Simulation summary

When BiSb (space group P21/m) is calculated with PBE, the shortest Bi–neighbor distance in the first coordination shell is 3.032 Å and the maximum distance from Bi to its first-shell neighbors is 3.529 Å.
We ran PBE+D3(BJ) on β-BiI and found that its shortest Bi–neighbor distance in the first coordination shell is 3.039 Å and its maximum distance from Bi to its first-shell neighbors is 3.128 Å.